Simulation summary

crystal & space group & theory & remark & E_f [eV per atom] \\
\hline
Zr₂Zn₃Cs₂S₈ & P1̄, No. 2 & r²SCAN & - & -1.39 \\
Pb₂Zn₃SiP₆ & C2, No. 5 & GGA-PBEsol & - & -0.08 \\
InAg₂BSe₄ & I4̄, No. 82 & DFT-LDA & doubtful: it includes the strain energy of another functional's geometry & -0.17 \\
Rh₃WTi₂ & P4/mmm, No. 123 & SevenNet-l3i5 (machine-learned potential) & - & -0.52 \\
Ag2VAsO6 & P-1 & GGA-PBEsol & - & -1.28 \\
BaCa2C3N6 & C2/m & TPSS & doubtful: it includes the strain energy of another functional's geometry & -0.90 \\
FeRuZrGe & F4̄3m, No. 216 & AM05 & - & -0.50 \\
Ga₂InBP₄ & Pm, No. 6 & MACE-MPA-0 (machine-learned potential) & - & -0.14 \\
La₄AsPBr₄ & C2/m, No. 12 & vdW-DF3-opt1 & - & -2.00 \\
Al₂TiW₅ & P4̄m2, No. 115 & r²SCAN+SOC & - & -0.13 \\
NbNiCuAl & P-6m2 & r²SCAN & - & -0.30 \\
WRuN & Imma, No. 74 & r²SCAN & - & 0.10 \\
AlIn₂N₂Sb & P3m1, No. 156 & GGA-PBEsol & - & -0.17 \\
ZnInGa3 & Cm & HSE & - & 0.04 \\
Ca5MgSe6 & Cm & GGA-PBEsol & - & -1.63 \\
CdLiAs & P6₃mc, No. 186 & r²SCAN & - & -0.54 \\